First-principles data

Within HSE06 on r²SCAN+rVV10 geometries, a freestanding ZrO$_2$ membrane with (010) faces and 6 cation layers, derived from the centrosymmetric Pbcn polymorph (Miller indices referred to a 5.0 × 5.6 × 5.2 Å cell, 2 H$_2$O adsorbed per 26 Å² surface cell on each side) (remark: not checked against measurements) is found to have a parent-crystal ΔE vs. bulk monoclinic (P21/c) of 112.1 meV per cation.